Calculated properties

* clean (100) surface of TiN, reaction Mo(NtBu)2(NMe2)2 → Mo(NtBu)2(NMe2)* + NMe2* (Mo(NtBu)2(NMe2)2 = bis(tert-butylimido)bis(dimethylamido)molybdenum) at a full inhibitor layer of butanethiol (bound by BuSH → C4H9S* + ½ H2; 5.6 per nm²), 1.78 nm² supercell, gas pressure 10 Pa: transition-state theory on rev-vdW-DF2//r²SCAN+rVV10 (remark: not checked against measurements; a surface atom is drawn up, over an unknown barrier; from a constrained structure, not a true saddle; its electronic state is in doubt; the reference layer relaxed to a lower form; with estimated vibrations) Arrhenius activation energy at 250 °C, relative to the adsorbed state 6.42 eV, log10(k/s⁻¹) from the adsorbed state at 250 °C -53.3, log10 of the reactive uptake coefficient at 250 °C -69.2
* W(110), with half a layer of O in threefold hollows (2×1), reaction Hf(NEtMe)4 → Hf(NEtMe)3* + NEtMe* (Hf(NEtMe)4 = tetrakis(ethylmethylamido)hafnium), 1.13 nm² cell, gas at 10 Pa: transition-state theory on optB88-vdW//r²SCAN+rVV10 (remark: r2SCAN+rVV10 missed its lab check on sticking probabilities; crowded by its periodic images) Arrhenius activation energy at 250 °C, relative to the adsorbed state 0.09 eV, log10(k/s⁻¹) from the adsorbed state at 250 °C 12.0, log10 of the rate constant of the reverse reaction in s⁻¹ at 250 °C 3.8, log10(forward TOF / s⁻¹) at 250 °C, without the back reaction 4.1